Rb2UBrCl6 [P1] by r2SCAN+U → energy above hull (E<sub>hull</sub>) 58 meV atom⁻¹, theoretical density 2.84 g cm⁻³